First-principles data

## H on O's site in a stack of amorphous HfO2 between Pt(111) electrodes, 1.9 Å from the electrode's outer plane at interface 1, at a site bonded to 2 Hf + 1 Pt, 9.9×10¹³ per cm²
DFT-PBEsol results
remark: one site in one model; the defect moves or rebonds away from this site; includes a wider rearrangement of the stack; its own relaxation would lower it; not checked against measurements
formation energy at the electrode's Fermi level (against H2 molecules and O2 molecules): 1.62 eV

## CCHCHCHC(ads) → CCHCHCC(ads) + H(ads) on Al₃Sc(111) with mixed Al/Sc termination
rev-vdW-DF2 results
remark: this method missed its lab check; a much lower path may exist
activation barrier from the adsorbed reactant: 1.20 eV